DFT results

1. the reaction Ir(acac)(CO)* → Ir(acac)* + CO* on Ir(211), acac: acetylacetonate: rev-vdW-DF2 r(Ir···C) of the scissile bond in the transition structure 2.36 Å, transition-state imaginary-mode wavenumber with immobile slab atoms, sign dropped 222 cm-1, net adsorbate charge at the transition state from Bader analysis -0.51 e, zero-point vibrational energy correction to the forward reaction barrier -0.04 eV
2. reaction Ir(C2H4)(Cp)* → Ir(C2H4)* + (Cp)* on Si-terminated IrSi(011) (axes b < a < c): rev-vdW-DF2 r(Ir···C) of the scissile bond in the transition structure 2.52 Å, transition-state imaginary-mode wavenumber with immobile slab atoms, sign dropped 111 cm-1, net adsorbate charge at the transition state from Bader analysis -0.94 e, zero-point vibrational energy correction to the forward reaction barrier -0.07 eV
3. surface reaction Ir(CH2CHCH2)(ads) + H(ads) → Ir(ads) + CH3CHCH2(ads) on IrAl(110), Al/Ir-terminated: rev-vdW-DF2 (remark: a much lower path may exist) r(Ir···C) of the scissile bond in the transition structure 2.25 Å, C-H bond length in the transition state (forming bond) 1.47 Å, transition-state imaginary-mode wavenumber with immobile slab atoms, sign dropped 746 cm-1, net adsorbate charge at the transition state from Bader analysis -1.12 e, zero-point vibrational energy correction to the forward reaction barrier -0.04 eV